Task: estimate the DFT-r2SCAN result for Ba5Hf4O13 [I4/mmm, No. 139] (-2% uniaxial strain along [001]) (remark: doubtful).
Answer: orientationally averaged effective hole mass (harmonic average) 1.459 m_0

Q: What does DFT-r2SCAN give for kyanite (Al2SiO5) [P-1] (+2% biaxial strain in the (001) plane, other dimensions held) (remark: doubtful: a label or description may not fit the structure that was computed)?
A: The orientationally averaged effective hole mass (harmonic average) is 2.719 m_0, the E_strain is 9.402 meV per atom and the half-trace of the in-plane stress tensor (compression negative) is 8.362 GPa.

Q: What does DFT-r2SCAN give for Li3TaO4 [Pmn21] (remark: doubtful)?
A: The orientationally averaged effective hole mass (harmonic average) is 3.303 m_0.

Q: What does r2SCAN+rVV10 give for C26H18Se2 [P-1, No. 2] (at 2 GPa) (remark: doubtful)?
A: The orientationally averaged effective hole mass (harmonic average) is 2.918 m_0.

Q: What does DFT-r2SCAN give for CdGa4Sb4S [R3m, No. 160]?
A: The orientationally averaged effective hole mass (harmonic average) is 0.075 m_0.

Q: What does DFT-PBEsol give for BaSr3O3 [Imm2] (+1% biaxial strain in the (001) plane) (remark: doubtful: the gap is so narrow that the bands may be inverted)?
A: The orientationally averaged effective hole mass (harmonic average) is 0.449 m_0.

Q: What does r2SCAN+rVV10 give for ScGe2SbTe5 [P3m1, No. 156] (at 1 GPa)?
A: The orientationally averaged effective hole mass (harmonic average) is 0.086 m_0.

Task: estimate the r2SCAN-L result for AgTaO3 [C2/m, No. 12] (at 6 GPa) (remark: doubtful).
Answer: orientationally averaged effective hole mass (harmonic average) 1.679 m_0